Computed values

CrV(BO3)2 (R-3) by DFT-PBE → net magnetic moment 0.50 μB per atom
Cu2SnBr3Cl3 (R3) by DFT-HSE06 → net magnetic moment 0.00 μB per atom
SbAs3TeS5 (P21) by r2SCAN+rVV10 → net magnetic moment 0.00 μB per atom
Ba4O2TeSe (P4mm) by r2SCAN+rVV10 → net magnetic moment 0.00 μB per atom
CuSi4P3 (Pc) by DFT-r2SCAN → net magnetic moment 0.00 μB per atom
CeB4C2 (I4/mmm) by DFT-r2SCAN → net magnetic moment 0.00 μB per atom
Ti2TlC MAX phase by r2SCAN+rVV10 → net magnetic moment 0.00 μB per atom
TiCu4Be (P6_3mc) by DFT-r2SCAN → net magnetic moment 0.00 μB per atom
Sr3Zr3Se2S4 (P-62m) by HSEsol → net magnetic moment 0.00 μB per atom
Ba3OsN3 (P6_3/m) by DFT-r2SCAN → net magnetic moment 0.00 μB per atom
KMoO2(AsO4) (P-1) by r2SCAN+rVV10 → net magnetic moment 0.00 μB per atom
GeSO3F4 (C2) by DFT-r2SCAN → net magnetic moment 0.00 μB per atom
Na4FeAu3O8 (C2/m) by r2SCAN+U → net magnetic moment 0.00 μB per atom
HfFeP (P-62m) by DFT-r2SCAN → net magnetic moment 0.00 μB per atom
Y3Co6Sn5 (Immm) by DFT-r2SCAN → net magnetic moment 0.00 μB per atom
pilsenite (Bi4Te3) by r2SCAN+rVV10 → net magnetic moment 0.00 μB per atom